Computed values

crystal; symmetry; system; method; remark; result
α-Al₂O₃(0001) slab with a fluorinated surface holding 10.2 F per nm²; -; "top Al atom (originally bonded to 3 F and 3 O) carrying 3 dmae (the surface has 3 F fewer; dmae = 2-dimethylaminoethoxide), in a rebuilt form of the surface, 1.37 nm² cell"; r2SCAN+rVV10; the surface has many rebuilt forms, and lower ones may exist; "Bader atomic charge of Al 2.60 e; total net charge on the ligands (Bader) -2.51 e; Al atom outward displacement 0.04 Å; length of the shortest bond between Al and a surface atom 1.84 Å; N_b(Al–surface), remaining 3"
galena (PbS); Fm-3m; Al on Pb's site; r2SCAN+rVV10; -; Bader charge of the Al atom in charge state +1 2.35 e